First-principles data

We ran HSE06 on N on the Ga site in wurtzite GaN (in its lowest form at each charge) (remark: a charge isn't stable at this strain; not checked against measurements) and found that its change in formation energy at +2% biaxial strain in the (001) plane (charge +1, Fermi level at the valence band top) is 674 meV.
When an O atom (bonded to 1 In, 1 Ga and 1 Zn at 1.84 to 2.05 Å) in amorphous InGaZnO4 of low density (5.24 g/cm³) (defect-free, quenched sample 3) is calculated with r²SCAN (remark: such values missed their lab check; a learned potential made the glass; the sign means little, as η is near 1), the quadrupole coupling C_Q of ¹⁷O is -4.73 MHz and the field-gradient asymmetry η is 0.94.
When the gas-phase EI fragmentation pathway SeOF2 + e⁻ → SeOF + F⁺ + 2e⁻ is calculated with CCSD(T)//ωB97X-D3(BJ) (remark: not checked against measurements), the thermochemical threshold energy at 0 K is 21.10 eV.
When the electron-induced dipolar dissociation of gaseous NiCl2(NH3) into Cl⁻ and NiCl(NH3)⁺ is calculated with CCSD(T)//ωB97X-D3(BJ) (remark: not checked against measurements), the thermochemical threshold energy at 0 K is 7.67 eV.
We ran RPBE//r2SCAN+rVV10 on the ligand transfer F* + HCl → Cl* + HF, which hands Cl to a top Hf atom (originally bonded to 6 F) on glassy HfF4 (1.39 nm² cell) (remark: not checked against measurements; one site of one small amorphous model) and found that its adsorption energy before reaction (negative if bound) is 0.12 eV, its reaction energy (from the separated reactants to the separated products) is 0.33 eV, its reaction energy (from the separated reactants to the adsorbed products, before desorption) is 0.42 eV and its desorption energy of the gaseous product is -0.09 eV.
When slip by 1/2[1-10] on the (111) plane in Cd1 Te1 (F-43m) (in the shuffle set, with 10×10²⁰ free holes per cm³) is calculated with LDA on r2SCAN geometries (remark: not checked against measurements), the unstable stacking fault energy (relaxed only along the normal) is 461 mJ/m².
When the CHCC/W(110) adsorption system is calculated with rev-vdW-DF2 (remark: this method missed its lab check), the formation energy (against CH4(g) and H2(g)) is 2.41 eV.
We ran r2SCAN-D4/SMD//B3LYP-D4 on the aqueous cleavage of the Si-O bond of Si(OH)3-OSi(OH)3 (a cluster model of SiO2) by water (helped by acetic acid) (3 further explicit waters, etchant at 1 mol/L, associative path) (remark: this method missed its lab check; the change with temperature is unreliable) and found that its log10 of the Eyring rate per bond in s⁻¹ (80 °C, 1 mol/L of etchant) is 0.9.
We ran LDA on P21/c-phase Hf0.75Zr0.25O2 with an uncompensated oxygen-vacancy concentration of 6.25% of oxygen sites (stress-free, one quasi-random Hf24Zr8O60 cell) (remark: not checked against measurements) and found that its mean static permittivity (at fixed strain) is 19.0, its mean optical permittivity is 6.17, its lowest principal static permittivity (at fixed strain) is 15.7, its middle principal static permittivity (at fixed strain) is 19.4 and its highest principal static permittivity (at fixed strain) is 22.0.
When a B atom (in B2H3; bonded to 2 H and B, and to 2 Ir of the surface; one of 2 alike) of reacted B2H6 (split into B2H3 (on Ir) and 3 × H (on Ir)) on bare (111)-oriented iridium surface (coverage 0.98 per nm²) is calculated with r2SCAN ΔSCF on r2SCAN+rVV10 geometries (remark: its lab check passed, but had no case like this; other products may be lower), the core-level B 1s binding energy (from the Fermi level, calibrated to one measured line) is 188.60 eV.
We ran ωB97M-V//ωB97X-D3(BJ) on the gas-phase DEA reaction RhBr(CO)3 + e⁻ → Rh(CO)3 + Br⁻ (remark: not checked against measurements) and found that its thermochemical threshold energy at 0 K is -0.06 eV.
When Pb1 Pd1 Y1 (P-62m) (r2SCAN structure) is calculated with HSE06 + Boltzmann transport with a constant mean free path (remark: the same calculation in r2SCAN missed its lab check; so anisotropic that a polycrystal's value can lie far from the mean), the apparent carrier density from the size of the mean Hall coefficient at 295 K is 0.653 ×10²² cm⁻³ and the Hall mobility at 295 K per nm of mean free path is 3.54 cm²/(V s).